Simulation summary

- InGaZnO₄ (amorphous, low density, 5.24 g/cm³), O atom (bonded to 1 In and 2 Ga; 2.81 Å from the defect) at interstitial H (charge -1; as H on metal; nearest metals Ga at 1.6 Å, Zn at 3.1 Å, Zn at 3.2 Å, Ga at 3.2 Å and Zn at 3.3 Å): HSE06 on r2SCAN geometries (remark: such values missed their lab check; a learned potential made the glass; usually not the lowest form at this charge) NQCC C_Q for ¹⁷O 5.08 MHz